[r2SCAN] Hf4ON4 (space group I4/m): density of states within about 0.4 eV of the Fermi energy = 0.187 states/eV per atom, energy relative to the composition-weighted average of Hf₄O₅ and Hf₄N₅ in their I4/m forms = -128.6 meV atom⁻¹
[rSCAN] Ge3 Hf5 (space group #193): density of states within about 0.4 eV of the Fermi energy = 0.462 states/eV per atom
[optB86b-vdW] P2 Ru2 Sc1 (space group #139), neutral V_{Ru} defect, periodic cell with 25 atoms: density of states within about 0.4 eV of the Fermi energy = 0.436 states/eV per atom
[r2SCAN] Bi1 La2 Pd4 Sb3 (space group #115), Au_{Pd} defect (site 2 of 3), on 1 of 16 sublattice sites: density of states within about 0.4 eV of the Fermi energy = 0.401 states/eV per atom
[PBEsol] TiPd7 (space group I4/mmm) (remark: doubtful): density of states within about 0.4 eV of the Fermi energy = 0.833 states/eV per atom
[LDA] Al2 Ga1 Y1 (space group #123), Si_{Al} defect, on 1 of 16 sublattice sites: density of states within about 0.4 eV of the Fermi energy = 0.356 states/eV per atom
[LDA] Ni1 P2 Si1 (space group #115), neutral P_{Ni} defect, periodic cell with 32 atoms: density of states within about 0.4 eV of the Fermi energy = 0.343 states/eV per atom
[SCAN] Zr8C2SO (space group C2/m): density of states within about 0.4 eV of the Fermi energy = 0.703 states/eV per atom